First-principles data

crystal & space group & system & method & remark & result \\
\hline
CuNiYLa (110) & F-43m, no. 216 & thickness t = 4.9 Å & DFT-HSE06 & doubtful: it includes the strain energy of another functional's geometry & surface formation energy 0.74 J/m^2 \\
TaLaBa2O6 & C2/m, no. 12 & As substituting for O (4-fold site), 1 out of 24 & DFT-r2SCAN & - & average distance from the dopant site to its nearest neighbor 2.573 angstrom; volumetric strain based on volume per atom 2.402 % \\
Al2BAs3 (010) & Imm2, no. 44 & thickness t = 11.4 Å & LAK & - & E_vac − E_VBM 4.88 eV \\
In6Al2P5Sb3 & Pm & neutral In vacancy (site 6 of 6), 32-atom cell & HSE03 & doubtful: the moment doesn't fit the electron count, so bands are partly filled on this k-mesh & calculated occupied-unoccupied gap 0.000 eV; total magnetic moment per cell 1.749 Bohr magnetons; highest spin magnetic moment among all atomic sites 0.290 Bohr magnetons \\
NiFe & - & (110) film, about 9 Å thick ({100} on the underlying cubic axes) & DFT-PBEsol & - & E_vac − EF 4.69 eV \\
LaSO (110) & Cmce, no. 64 & thickness t = 8.0 Å & DFT-PBEsol & - & surface formation energy 0.97 J/m^2 \\
Cd2Sn2S2TeSe & Pmm2, no. 25 & - & DFT-r2SCAN & - & density 6.009 g/cm³; mean nearest-neighbour distance 2.801 angstrom; mean separation ⟨d⟩ between selenium and its 6 closest neighbors 2.981 angstrom; mean separation ⟨d⟩ between tellurium and its 6 closest neighbors 3.023 angstrom \\
Bi3Se3O & P6_3/m, no. 176 & Cl substituting for O, 1 out of 4 & DFT-PBEsol & doubtful & substitution energy E_sub 1.33 eV \\